## gas-phase dissociative electron attachment e⁻ + SbMe2(NHMe) → SbMe(NHMe) + CH3⁻
r²SCAN-D4//ωB97X-D3(BJ) results
remark: not checked against measurements
0 K thermochemical threshold energy: 2.33 eV

## otherwise H-covered Si(001) with a (2×1) reconstruction, reaction Si3H8(g) → Si2H5* + SiH3* (dissociative adsorption) at neighbouring atoms of two dimers in one row (bare Si and bare Si), 2.36 nm² simulation cell
rev-vdW-DF2//r²SCAN+rVV10 results
remark: not checked against measurements
adsorption energy of the reactant before it reacts (negative values mean binding): -0.56 eV
E(product) − E(separated reactants): -2.84 eV

## clean β-Si3N4(10-10) surface, C atom (in CH3Al; bonded to 3 H and Al) of reacted AlMe2Cl (split into CH3Al (on N), CH3 (on Si) and Cl (on Si)), adsorbed at a surface density of 0.76 × 10¹⁴ per cm²
r²SCAN on r²SCAN+rVV10 geometries results
remark: other products may be lower
Q_Bader of C (ground state): -0.81 e
final-state partial charge on C from Bader analysis, including the charge of the core hole: -1.39 e
increase in the adsorbate's Bader electron population with the core hole (an overestimate of the charge transfer): 0.17

## amorphous phase of In-Ga-Zn-O with 2:1:1 cation stoichiometry, Zn atom (neighbours O at 1.83, 1.87, 1.96 and 2.31 Å; nearest metal Zn at 2.80 Å; 2.4 Å from the defect) at interstitial H (charge +1; as a hydroxyl; nearest metals Zn at 2.4 Å, Ga at 2.5 Å, In at 2.7 Å, Zn at 2.8 Å and Ga at 3.1 Å)
LAK on r²SCAN geometries results
remark: such values missed their lab check; a learned potential made the glass; the sign means little, as η is near 1
⁶⁷Zn C_Q: 43.7 MHz
asymmetry parameter η of the electric field gradient tensor: 0.86

## clean TiN(100), reaction Mo(PhEt)2 → Mo(PhEt)* + PhEt* (Mo(PhEt)2 = bis(ethylbenzene)molybdenum) at a full inhibitor layer of trimethoxy(propyl)silane (bound by Si(nPr)(OMe)3 → SiC5H13O2* + CH3O*; 1.7 per nm²), less one molecule per cell,, at a gas pressure of 10 Pa, in a 1.78 nm² simulation cell
transition-state theory on optB88-vdW//r²SCAN+rVV10 results
remark: not checked against measurements; a by-product's leaving isn't counted; a spectator ligand has slipped on or left its metal; an unconfirmed saddle; its electronic state is in doubt; with estimated vibrations
log10 of net reaction events per site per second at 150 °C, disregarding competing reactions: -12.1
log10 of net reaction events per site per second at 250 °C, disregarding competing reactions: -10.2
log10 of net reaction events per site per second at 350 °C, disregarding competing reactions: -8.8

## the reaction RhCl* → Rh* + Cl* on Rh(211) precovered with 23.4 Si per nm², 1.07 nm² cell
RPBE//rev-vdW-DF2 results
remark: the surface itself rearranges; the layer rearranges into a lower form than its reference; an adsorbed state may be short-lived; the layer has a lower arrangement that the search missed; only an estimate, as no saddle converged; a reactant or product has no intact minimum; the top lies below the separated reactants or products
activation energy of the reverse reaction from the separately adsorbed products: -0.15 eV

## a-In2O3, In atom (with a share of the trapped electrons; neighbours O at 2.19, 2.21, 2.32, 2.36 and 2.38 Å; nearest metal In at 2.89 Å; 3.18 Å from the defect) at interstitial H (charge -1; as a hydroxyl; nearest metals In at 2.7 Å, In at 2.7 Å, In at 2.8 Å, In at 3.0 Å and In at 3.1 Å)
HSE06 ΔSCF on r²SCAN geometries results
remark: not checked against measurements; a learned potential made the glass; it may ionize in a larger cell; metals trap two of the electrons, and in HSE06 such forms are almost never as stable as charge +1; without the cell's charged background, about 0.2 eV higher per unit of positive charge
indium 3d core-level binding energy minus its mean value in the film without defects: -0.30 eV

## AlN (wurtzite), Mg content 12.5% and W content 4.17% of cation sites, fully relaxed Al40Mg6W2N48 supercell, one special quasi-random structure
r²SCAN+rVV10 results
average Bader charge per Al atom: 2.50 e
average Bader charge per Mg atom: 1.69 e
average Bader charge per W atom: 2.51 e
average Bader charge per N atom: -2.40 e

## NbAu2 [P6/mmm]
r²SCAN + Boltzmann transport results
remark: this method missed its lab check; the phonons aren't converged; the lattice has imaginary phonons at 295 K in one or more functionals
phonon-limited electrical resistivity along a at 673 K: 63.7 μΩ cm
c-axis phonon-limited resistivity at 673 K: 39.1 μΩ cm
phonon-limited electrical resistivity at 673 K, averaged over directions: 52.7 μΩ cm

## aqueous cleavage of the Si-O bond of SiF3-OAs(OH)2 (a cluster model of arsenic-doped oxide) by HF with H3O⁺, 3 extra explicit H2O, [preassociated etchant] = 1 M, associative mechanism
r²SCAN-D4/SMD//B3LYP-D4 results
remark: this method missed its lab check
Gibbs energy of the third reaction intermediate (adduct) minus the summed Gibbs energies of the individual reactants at 25 °C: 6.5 kJ/mol
Gibbs free energy of the fourth transition state (Si-O bond cleavage) relative to the separated reactants at 25 °C: 18.3 kJ/mol
relative free energy of the product complex (PC) at 25 °C, with the sum of the isolated reactants set to zero: 0.6 kJ/mol

## the reaction CHCHNH* → CHCHN* + H* on Al/Ni-terminated NiAl(110)
r²SCAN+rVV10//rev-vdW-DF2 results
remark: not checked against measurements
reaction energy relative to isolated adsorbed species, without coadsorbate interactions: 0.04 eV

## amorphous In-Ga-O with In:Ga = 1:5, O atom (bonded to 3 Ga; 3.64 Å from the defect) at interstitial H (charge +1; as a hydroxyl; nearest metals Ga at 2.3 Å, Ga at 2.4 Å, Ga at 2.5 Å, In at 3.1 Å and In at 3.2 Å)
LAK on r²SCAN geometries results
remark: such values missed their lab check; a learned potential made the glass
C_Q (e²qQ/h) of ¹⁷O: 5.38 MHz

## H-terminated Ge(001)-(2×1) under −1.5% in-plane strain, reaction H* + H* → H2(g) (recombinative desorption) with one atom from each of two neighbouring top atoms that aren't dimerised (GeH-H and GeH-H), 2.48 nm² simulation cell
r²SCAN+rVV10 results
TS distance between the two H atoms that become bonded: 0.76 Å
TS bond length of the shorter of the two Ge–H bonds that are cleaved: 2.54 Å
transition-state interatomic distance of the Ge–H bond broken in the reaction, larger of two values: 2.63 Å
lower bound on the TS imaginary frequency: 332 1/cm

## LaRhGe3 [I4mm], r2SCAN-optimized geometry
GGA-PBEsol results
G/A (ballistic) across (001): 0.385 ×10¹⁵ S/m²
G/A (ballistic) across (100): 0.377 ×10¹⁵ S/m²
G/A (ballistic) across (110): 0.373 ×10¹⁵ S/m²
G/A (ballistic) across (101): 0.388 ×10¹⁵ S/m²
G/A (ballistic) across (111): 0.379 ×10¹⁵ S/m²

## ScHCp2 adsorbed on Al/Sc-terminated Al3Sc(111)
rev-vdW-DF2 results
adsorbate Sc–H bond length: 2.05 Å

## Si_Zn substitutional defect at the 180° DW on (21-30) in wz-ZnO, IDB* inversion domain boundary, kinks every 2½ unit cells, wall step by motion of these kinks, defect charge +2, 1 defect per 89 Å² of wall
HSE06 on r²SCAN+rVV10 geometries results
remark: not checked against measurements; uncorrected for its images' field, which can attract the wall
Eb (wall step through the defect, easier direction): 0.930 eV
activation energy of the single wall step that crosses the defect, taken in the harder direction: 0.939 eV
overall energy barrier for the domain wall to pass the defect, easier direction: 0.930 eV
overall energy barrier for the domain wall to pass the defect, harder direction: 1.048 eV